Calculated properties

With r2SCAN, we obtain for K$_{2}$ZrO$_{3}$ in Cmc2$_{1}$ a ΔH$_{f}$ of -2.69 eV atom⁻¹.
With r2SCAN+rVV10, we obtain for Nb$_{2}$O$_{3}$F$_{3}$ in C2/c a ΔH$_{f}$ of -3.15 eV atom⁻¹.